Computed values

* the Wulff shape of monoclinic (P21/c) HfO2, bare, built from the faces (-101), (-111), (001), (010), (011), (100), (101), (110), (111): r2SCAN+rVV10 (remark: not checked against measurements) area share of the (-111) faces 46 %, area share of the (111) faces 33 %, area share of the (001) faces 6 %, area share of the (100) faces 3 %, area share of the (010) faces 7 %, area share of the (-101) faces 1 %